First-principles data

With GGA-PBE, we obtain for La2Y2N3F3 (Pm) a formation energy from the elements of -2.47 eV per atom. With PET-OMat-S+D3(BJ) (machine-learned potential), we obtain for Si5GeN8 (I-4) a VRH shear modulus G of 146.6 GPa, a Young's modulus (Voigt–Reuss–Hill average) of 366.8 GPa, a Ge3N4–Si3N4 mixing energy (I-43d endmembers as reference) of 4.405 meV/atom, a Poisson's ratio (Voigt–Reuss–Hill average) of 0.252, a Vickers hardness (empirical model) of 22.13 GPa and a longitudinal acoustic velocity (polycrystalline average) of 10.63 km s⁻¹. With rev-vdW-DF2, we obtain for the (110) surface of HfNiSi (F-43m) (4.0 Å film) (remark: doubtful: it includes the strain energy of another functional's geometry) a surface formation energy of 2.44 J m⁻². With GGA-PBE, we obtain for the (11-20) facet of Ge5Si2C3 (R3m) (film thickness 5.2 Å) an average DOS within approximately ±0.2 eV of the Fermi level of 0.301 states/eV per atom. With GGA-PBEsol, we obtain for As substituting for Sn in SnGe7 (P3m1) (1 of 4 replaced) a lattice parameter along the a axis of 4.092 Å, a lattice parameter c of 13.32 Å, an average distance from the dopant site to its 4 nearest neighbors of 2.520 Å and an atomic volume change ΔΩ/Ω_0 of -0.804 %. With r²SCAN, we obtain for the (010) surface of WRuO4 (Cmmm) (6.8 Å film) (remark: doubtful: it includes the strain energy of another functional's geometry) a surface formation energy of 1.26 J m⁻². With vdW-DF, we obtain for the (010) facet of Ga4AlAs5 (Cm) (film thickness 4.1 Å) an electron affinity (EA) of 3.51 eV. Calculations on Bi substituting for Sn (8-fold site) in Sn2Ge2SeTe3 (Pm) (1 of 8 replaced) with r²SCAN (remark: doubtful: it includes the strain energy of another functional's geometry) yield a substitution energy E_sub of 0.87 eV. Calculations on the (010) facet of InGa2Sb3 (Cm) (film thickness 20.2 Å) with GGA-PBE yield an electron affinity (EA) of 4.21 eV. With DFT-LDA, we obtain for KNa3Te2 (P-4m2) (remark: doubtful) a m_h* (harmonic average over directions) of 0.832 mₑ. Calculations on CdSnSb2 (R3m) with PET-OMat-S (machine-learned potential) yield an elastic tensor component C44 of 9.56 GPa, a Poisson's ratio (Voigt–Reuss–Hill average) of 0.368, a longitudinal acoustic velocity (polycrystalline average) of 2.982 km s⁻¹, a polycrystalline transverse sound velocity of 1.362 km s⁻¹ and a θ_D from the mean sound velocity of 137.8 K. With rev-vdW-DF2, we obtain for a neutral Mo-site vacancy in 2H-molybdenum diselenide (P63/mmc) (biaxially strained by +3.6% in the (0001) plane, cell of 24 atoms) an average outward displacement of the defect's nearest neighbors of -0.001 Å and a largest displacement of a host atom of 0.028 Å. With rev-vdW-DF2, we obtain for L12 LaPb3 (Pm-3m) a formation energy from the elements of -0.44 eV per atom. In experiments on LaPb3 (Pm-3m), the formation enthalpy is -49.18 kcal/mol (AuCu3 type, 298 K, DTA). With GGA-PBEsol, we obtain for the (010) facet of BeZnSTe (Cm) (film thickness 3.9 Å) a surface formation energy of 0.29 J m⁻². With PBEsol+D3(BJ), we obtain for a freestanding sheet of In4Se3S a calculated widest gap in the density of states around E_F of 1.715 eV and a calculated gap between the highest occupied and lowest unoccupied levels of 1.715 eV. With MACE-MPA-0 (machine-learned potential), we obtain for In3AlSb2As2 (Pmm2) an In3AlSb4–In3AlAs4 mixing energy (Pmm2 endmembers as reference) of 21.83 meV/atom.